[r²SCAN] Zn4Cu2Rh (I4/mmm): ΔE_f = -0.22 eV/atom
[PBEsol] Ni2MnPt6Fe3 (C2/m) (remark: not the ground state): net magnetization = 1.33 μB per atom